Computed values

Task: estimate the r²SCAN+rVV10 result for one N2 molecule in amorphous MgAl2O4 (at one cell's bottleneck, in a ring of 3 Al, 2 Mg and 5 O atoms, centred 1.63 Å from the nearest atom of the undisturbed glass, closest contact N to O 2.28 Å, at the transition state) (remark: a learned potential made the glass; bonds of the glass change; a lower path may be missing).
Answer: highest harmonic normal-mode frequency of the gas species with the glass network fixed 2300 cm-1, harmonic wavenumber ν̃ of the 2nd highest guest mode in a rigid glass matrix 400 cm-1, rigid-host harmonic frequency ω of guest mode 3 (in descending order of frequency) 360 cm-1, guest harm. vib. freq. (4th highest, glass fixed) 290 cm-1 and guest harm. vib. freq. (5th highest, glass fixed) 270 cm-1